Computed values

## hydroxylated (0001) surface of wurtzite ZnO with 5.6 bridging OH groups per nm², surface Zn atom (bonded to 3 O; 1.5 Å below the adsorbate-free surface's top heavy atom) beside intact adsorbed Si2H6, areal coverage of 0.92 per square nanometer
r2SCAN on r2SCAN+rVV10 geometries results
remark: the slab has an unscreened polarization field; at best metastable, as a reacted form is lower; a bond of the surface opens
Bader atomic charge q(Zn) in the electronic ground state: 1.22 e
Bader atomic charge q(Zn) in the core-hole final state, hole charge counted: 1.80 e